Simulation summary

At the HSE06+D3(BJ) level, As₁₀Te₃ (R3̄m) (pressure: 6 GPa) (remark: doubtful) shows an average DOS within approximately ±0.4 eV of the Fermi level of 0.161 states/eV per atom. According to DFT (PBEsol), Nb₈Mo₆FeNi (Fmmm) (pressure: 12 GPa) has an average DOS within approximately ±0.4 eV of the Fermi level of 0.747 states/eV per atom.